Relaxed structures from a DFT study of the reaction Ir(acac)(CO)2* → Ir(CO)2* + acac* on Ir(111) precovered with 5.6 NH per nm²

They can include metastable forms and reference structures, such as a clean host or a free molecule. Learned potentials proposed many of the starting structures, and made any amorphous part.

A slab (H9Ir150N9), relaxed in rev-vdW-DF2 with the first 100 atoms held:
168
Lattice="13.643 0 0 -6.8215 11.8152 0 0 0 30" pbc="T T F"
Ir 1.364 0.788 6
Ir 4.093 0.788 6
Ir 6.821 0.788 6
Ir 9.55 0.788 6
Ir 12.279 0.788 6
Ir 0 3.151 6
Ir 2.729 3.151 6
Ir 5.457 3.151 6
Ir 8.186 3.151 6
Ir 10.914 3.151 6
Ir -1.364 5.514 6
Ir 1.364 5.514 6
Ir 4.093 5.514 6
Ir 6.822 5.514 6
Ir 9.55 5.514 6
Ir -2.729 7.877 6
Ir 0 7.877 6
Ir 2.729 7.877 6
Ir 5.457 7.877 6
Ir 8.186 7.877 6
Ir -4.093 10.24 6
Ir -1.364 10.24 6
Ir 1.364 10.24 6
Ir 4.093 10.24 6
Ir 6.822 10.24 6
Ir 0 0 8.228
Ir 2.729 0 8.228
Ir 5.457 0 8.228
Ir 8.186 0 8.228
Ir 10.914 0 8.228
Ir -1.364 2.363 8.228
Ir 1.364 2.363 8.228
Ir 4.093 2.363 8.228
Ir 6.822 2.363 8.228
Ir 9.55 2.363 8.228
Ir -2.729 4.726 8.228
Ir 0 4.726 8.228
Ir 2.729 4.726 8.228
Ir 5.457 4.726 8.228
Ir 8.186 4.726 8.228
Ir -4.093 7.089 8.228
Ir -1.364 7.089 8.228
Ir 1.364 7.089 8.228
Ir 4.093 7.089 8.228
Ir 6.821 7.089 8.228
Ir -5.457 9.452 8.228
Ir -2.729 9.452 8.228
Ir 0 9.452 8.228
Ir 2.729 9.452 8.228
Ir 5.457 9.452 8.228
Ir 0 1.575 10.456
Ir 2.729 1.575 10.456
Ir 5.457 1.575 10.456
Ir 8.186 1.575 10.456
Ir 10.914 1.575 10.456
Ir -1.364 3.938 10.456
Ir 1.364 3.938 10.456
Ir 4.093 3.938 10.456
Ir 6.822 3.938 10.456
Ir 9.55 3.938 10.456
Ir -2.729 6.301 10.456
Ir 0 6.301 10.456
Ir 2.729 6.301 10.456
Ir 5.457 6.301 10.456
Ir 8.186 6.301 10.456
Ir -4.093 8.665 10.456
Ir -1.364 8.665 10.456
Ir 1.364 8.665 10.456
Ir 4.093 8.665 10.456
Ir 6.821 8.665 10.456
Ir -5.457 11.027 10.456
Ir -2.729 11.027 10.456
Ir 0 11.027 10.456
Ir 2.729 11.027 10.456
Ir 5.457 11.027 10.456
Ir 1.364 0.788 12.684
Ir 4.093 0.788 12.684
Ir 6.821 0.788 12.684
Ir 9.55 0.788 12.684
Ir 12.279 0.788 12.684
Ir 0 3.151 12.684
Ir 2.729 3.151 12.684
Ir 5.457 3.151 12.684
Ir 8.186 3.151 12.684
Ir 10.914 3.151 12.684
Ir -1.364 5.514 12.684
Ir 1.364 5.514 12.684
Ir 4.093 5.514 12.684
Ir 6.822 5.514 12.684
Ir 9.55 5.514 12.684
Ir -2.729 7.877 12.684
Ir 0 7.877 12.684
Ir 2.729 7.877 12.684
Ir 5.457 7.877 12.684
Ir 8.186 7.877 12.684
Ir -4.093 10.24 12.684
Ir -1.364 10.24 12.684
Ir 1.364 10.24 12.684
Ir 4.093 10.24 12.684
Ir 6.822 10.24 12.684
Ir 5.458 0.014 14.906
Ir 10.92 0.008 14.899
Ir 1.362 2.346 14.924
Ir 4.083 2.359 14.908
Ir 6.814 2.366 14.935
Ir 9.553 2.371 14.909
Ir 12.278 2.355 14.899
Ir -2.724 4.717 14.912
Ir -0.003 4.714 14.901
Ir 2.739 4.72 14.898
Ir 5.46 4.723 14.925
Ir 8.177 4.724 14.856
Ir -4.099 7.101 14.917
Ir -1.365 7.09 14.865
Ir 1.368 7.089 14.887
Ir 4.096 7.105 14.893
Ir 6.834 7.091 14.909
Ir -2.741 9.46 14.912
Ir 0.004 9.456 14.889
Ir 2.745 9.463 14.94
Ir 5.466 9.453 14.899
Ir 8.177 9.457 14.904
Ir -4.106 11.81 14.895
Ir 1.375 11.81 14.892
Ir -6.82 11.813 14.957
Ir 8.186 1.537 17.093
Ir -1.356 4.01 17.139
Ir 1.4 3.997 17.067
Ir 9.545 3.982 17.101
Ir -2.67 6.328 17.066
Ir -0.004 6.312 17.084
Ir 2.678 6.278 17.068
Ir 5.42 6.323 17.09
Ir 8.217 6.271 17.104
Ir -4.024 8.642 17.136
Ir 1.322 8.623 17.077
Ir -1.355 8.654 17.071
Ir -2.663 10.97 17.142
Ir 0.001 10.971 17.069
Ir 5.425 11.012 17.13
Ir -0.047 1.605 17.216
Ir 10.911 1.627 17.234
Ir 4.043 3.982 17.15
Ir 6.846 3.958 17.209
Ir 6.869 8.63 17.239
Ir -5.486 10.975 17.235
Ir 2.693 1.603 17.272
Ir 5.523 1.551 17.253
Ir 4.019 8.609 17.284
Ir 2.65 10.987 17.291
N 4.123 0.696 18.417
N 5.413 3.224 18.416
N 8.258 4.763 18.445
N 5.466 7.784 18.45
N 4.107 10.243 18.446
N 1.295 0.772 18.458
N 9.478 0.841 18.452
N -1.367 2.496 18.459
N -5.342 9.377 18.465
H 4.127 0.684 19.442
H 5.421 3.231 19.441
H 1.293 0.786 19.484
H 9.447 0.865 19.477
H -1.354 2.513 19.485
H 8.283 4.781 19.47
H 5.464 7.736 19.474
H -5.318 9.363 19.491
H 4.086 10.231 19.471
